Computed values

| Formula | Symmetry | Case | Theory | Remark | Result |
|---|---|---|---|---|---|
| alpha-Al2O3 | - | vacancy-assisted diffusion of substitutional Ge on Al sites, path: the lowest for long-range travel within one plane, charge -2 | DFT (r2SCAN) | a rival form or path lies close; not checked against measurements | energy barrier to migration with the cell volume changed hydrostatically by -1.5% 2.322 eV; energy barrier to migration with the cell volume changed hydrostatically by +1.5% 2.227 eV; diffusion barrier at -2% equibiaxial strain in the (001) plane 2.070 eV; diffusion barrier at +2% equibiaxial strain in the (001) plane 2.381 eV; minimum hopping barrier among orientations at ε = -1% under uniaxial stress σ ∥ [100] 2.198 eV; minimum hopping barrier among orientations at ε = +1% under uniaxial stress σ ∥ [100] 2.248 eV |
| monoclinic HfO2 | P21/c | Sn migration by the interstitial mechanism, path: the lowest for long-range travel within one plane, charge +4 | DFT (r2SCAN) | a rival form or path lies close; not checked against measurements | energy barrier to migration with the cell volume changed hydrostatically by -1.5% 2.602 eV; energy barrier to migration with the cell volume changed hydrostatically by +1.5% 2.275 eV; diffusion barrier at -2% equibiaxial strain in the (001) plane 2.638 eV; diffusion barrier at +2% equibiaxial strain in the (001) plane 2.192 eV; activation energy for migration with uniaxial stress along [100] giving -1% strain 2.537 eV; activation energy for migration with uniaxial stress along [100] giving +1% strain 2.351 eV |
| α-W | - | B_i diffusion, path: the lowest for long-range travel | DFT-PBEsol | this method missed its lab check | energy barrier to migration with the cell volume changed hydrostatically by -1.5% 1.657 eV; energy barrier to migration with the cell volume changed hydrostatically by +1.5% 1.607 eV; migration energy at -2% biaxial strain in the (110) plane for the most favorable orientation 1.505 eV; migration energy at +2% biaxial strain in the (110) plane for the most favorable orientation 1.622 eV; minimum hopping barrier among orientations at ε = -1% under uniaxial stress σ ∥ [100] 1.544 eV; minimum hopping barrier among orientations at ε = +1% under uniaxial stress σ ∥ [100] 1.700 eV |
| diamond-cubic Ge | Fd-3m | Mn migration by the interstitial mechanism, path: the lowest for long-range travel, charge +2 | DFT (r2SCAN) | this method missed its lab check | energy barrier to migration with the cell volume changed hydrostatically by -1.5% 0.530 eV; energy barrier to migration with the cell volume changed hydrostatically by +1.5% 0.465 eV; migration energy at -2% biaxial strain in the (001) plane for the most favorable orientation 0.553 eV; migration energy at +2% biaxial strain in the (001) plane for the most favorable orientation 0.440 eV; minimum hopping barrier among orientations at ε = -1% under uniaxial stress σ ∥ [110] 0.506 eV; minimum hopping barrier among orientations at ε = +1% under uniaxial stress σ ∥ [110] 0.479 eV |